First-principles data

Compound & Space group & Case & Functional & Remark & Result \\
\hline
amorphous InGaZnO4 with 6.9 OH groups/nm² & - & F atom (in F4Mo; bonded to Mo) of the adsorbed product of the step O-H* + O-MoF5* → (O)2MoF4* + HF (earlier: MoF6 binds at O-H and loses F as HF), coverage 0.86 × 10¹⁴ cm⁻² & PBEsol ΔSCF on r²SCAN+rVV10 geometries & not checked against measurements; one small patch, and a learned potential made the glass; the surface is metastable, as it has a lower form; the product may have lower forms & F 1s core-level shift (CLS) from the line of F bound to Mo in gas-phase MoF6 -2.73 eV \\
monoclinic HfO2(010) sandwiched between Pt(111) electrodes & - & O atom (bonded to 4 Hf at 2.14 to 2.25 Å; 3.6 Å from the defect's centre; 4.2 Å into the monoclinic HfO2(010) from the electrode's outer plane) at F on O's site (2.4 Å into the monoclinic HfO2(010) from the electrode's outer plane) in a stack & LAK ΔSCF on r²SCAN geometries & atoms' shifts narrowly missed their lab check; one small model of the interface; the oxide's binding energies are probably too high & O 1s CEBE (zero at EF, scale calibrated to one measured line) 530.31 eV \\
exchange reaction Ga(CH3)3(g) + SiCl(CH3)3(g) → Ga(CH3)2Cl(g) + Si(CH3)4(g) & - & - & r²SCAN-D4//ωB97X-D3(BJ) & not checked against measurements & enthalpy change from reactants to products at 298 K -39.7 kJ mol⁻¹ \\
monoclinic ZrO2 & P21/c & Mg on Zr's site next to a vacancy of O, charge -1, spin 1/2, on the O site with 3 Zr at a mean 2.09 Å, about C1 symmetry, nucleus: Zr with 6 O at 2.04 to 2.26 Å, with the most spin & HSE06 & not checked against measurements & CQ(⁹¹Zr) -48.1 MHz; η 0.59 \\
cubic AlCo & #221 & sheared along [001] on the (110) plane with hydrostatic pressure held at 8 GPa, remaining stresses relaxed, stress and strain referenced to the hydrostatically compressed crystal & r²SCAN & run without spin, though a magnetic state lies lower at the highest stress & enthalpy of deformation (1.4% strain in shear) 1.2 meV per atom; enthalpy of deformation (3.5% strain in shear) 7.5 meV per atom; enthalpy of deformation (7% strain in shear) 29.7 meV per atom; enthalpy of deformation (10.5% strain in shear) 65.3 meV per atom; enthalpy of deformation (14% strain in shear) 112.2 meV per atom; enthalpy of deformation (17.5% strain in shear) 168.4 meV per atom \\
zircon (ZrSiO4) & - & La–H defect pair (La_Zr–H_i), charge +1, spin 1/2, about C1 symmetry, nucleus: O with 1 Si at 1.60 Å, 1 Zr at 2.19 Å and 1 La at 2.40 Å, 2.6 Å from the atom with the most spin & HSE06 & this charge is never the stable one & ¹⁷O A_iso -1.56 MHz; ¹⁷O anisotropic HFCC A_aniso (A∥ = A_iso + 2A_aniso) -6.44 MHz; e²qQ/h for ¹⁷O -3.83 MHz; η 0.28; local spin population from Voronoi analysis 0.035 electrons; PAW-sphere s spin population of the atom 0.001 electrons \\
reaction AlH3Cl* + NiCl* → AlH2Cl* + NiHCl* on the Al-terminated NiAl(100) surface & - & - & RPBE//rev-vdW-DF2 & this method puts whole depositions too far uphill & ΔrE for separately adsorbed species -0.17 eV \\
HfO2 & Pca21 & La on Hf's site, charge +1, spin 1, about C1 symmetry, nucleus: Hf with 7 O at 2.02 to 2.30 Å, 5.13 Å from the atom with the most spin, mean of 2 alike & r²SCAN on HSE06 geometries & a lower, rearranged state exists; the defect's images may have set the spin's place; the electron may be partly the host's own & local spin population from Voronoi analysis -0.011 electrons \\
hydroxylated α-Al2O3(0001), with 5.1 terminal OH and 5.1 bridging OH per nm² & - & O atom (bonded to C, and to Al of the surface) of intact adsorbed acetylacetone (enol), coverage 0.73 per nm² & PBEsol ΔSCF on r²SCAN+rVV10 geometries & not checked against measurements; a bond of the surface opens & ΔBE(O 1s) relative to gas-phase acacH (O bonded to C) 1.10 eV \\
amorphous InGaO_x (In/Ga = 1/2) & - & O atom (bonded to 1 In and 2 Ga at 1.83 to 2.20 Å), non-defective cell, melt-quench realization 5 & r²SCAN & such values missed their lab check; a learned potential made the glass & oxygen-17 quadrupolar coupling C_Q 3.55 MHz; quadrupole asymmetry parameter η 0.32 \\
gaseous RhCp(N2) & - & name: (cyclopentadienyl)(dinitrogen)rhodium & G0W0@ωB97X-D3(BJ)//ωB97X-D3(BJ) & not checked against measurements; a ground state's spin is unsure & electron binding energy of occupied level 19, numbered downward from the highest with degenerate levels taken together 22.4 eV; electron binding energy of occupied level 20, numbered downward from the highest with degenerate levels taken together 26.8 eV; electron binding energy of occupied level 21, numbered downward from the highest with degenerate levels taken together 34.5 eV \\
hydrogen-terminated Ge(001)-2×1 surface & - & reaction SiHCl3(g) + H* → SiHCl2* + HCl(g) (exchange with a surface group; the two bonds swap partners) at a surface Ge atom, surface cell area 2.56 nm² & transition-state theory on ωB97M-V//r²SCAN+rVV10 & not checked against measurements & log₁₀ of the rate of crossing the barrier from the gas, per free site, in s⁻¹, at p = 1 Torr and T = 300 °C -12.1; log₁₀ of the rate of crossing the barrier from the gas, per free site, in s⁻¹, at p = 1 Torr and T = 400 °C -9.9; log₁₀ of the rate of crossing the barrier from the gas, per free site, in s⁻¹, at p = 1 Torr and T = 500 °C -8.3; log10(k/s⁻¹) from the adsorbed state at 300 °C -4.1; log10(k/s⁻¹) from the adsorbed state at 400 °C -1.6; log10(k/s⁻¹) from the adsorbed state at 500 °C 0.3 \\
amorphous Al2O3 on amorphous InGaZn4O7 & - & O atom (bonded to 1 H at 0.96 Å, 1 Zn at 1.92 Å and 1 In at 2.19 Å; bonded to the added H; 5.9 Å into the amorphous InGaZn4O7 from the interface) at Sn on Zn's site with added H (charge +1; 6.2 Å into the amorphous InGaZn4O7 from the interface) in a stack & r²SCAN ΔSCF on HSE06 geometries & atoms' shifts narrowly missed their lab check; one small model of the interface; includes a wider rearrangement of the stack & core-level shift (CLS) of O 1s from its mean binding energy inside the pristine (defect-free) amorphous InGaZn4O7 1.79 eV \\
zinc blende GaN with Li on 12.5% of the cation sites and Zr on 25% of the cation sites & - & stress-free, one quasi-random Ga30Zr12Li6N48 cell & HSE06 on r²SCAN+rVV10 geometries & not checked against measurements & ΔEv relative to wurtzite (anion alignment) 0.57 eV; shift of the conduction band minimum from its wurtzite-phase value, referenced to the anions -0.23 eV \\
bare Pd(111) & - & N atom (in C6H14NSi; bonded to 2 C and Si) of reacted SiH3(NiPr2) (split into C6H14NSi (on Pd) and 3 × H (on Pd)), coverage 0.95 per nm² & r²SCAN ΔSCF on r²SCAN+rVV10 geometries & not checked against measurements; other products may be lower & ΔBE(N 1s) vs. N bonded to 2 C and Si in SiH3(NiPr2)(g) (adsorbate-free surface work function added) -0.39 eV; initial-state part of the N 1s shift (relative to N bonded to 2 C and Si in gaseous SiH3(NiPr2), after adding the adsorbate-free surface's work function) 1.92 eV; final-state (screening) part of the N 1s shift (relative to N bonded to 2 C and Si in gaseous SiH3(NiPr2), after adding the adsorbate-free surface's work function) -2.31 eV \\
In-doped BaTiO3 perovskite with 1 In on Ti sites and 1 interstitial hydrogen per 8 f.u. & - & stress-free P1 cell, most stable ordering found, pseudocubic frame with a ≤ b ≤ c, single-domain state at 0 K, strain held fixed & r²SCAN+rVV10 with PBEsol's Born charges and ε∞ & this method missed its lab check; functionals disagree over twofold along one direction; the cell is polar, so this may be a frozen ferroelectric's response & smallest principal component of the static permittivity tensor 24.0; intermediate principal static relative permittivity 36.5; ε_static (largest eigenvalue) 54.3 \\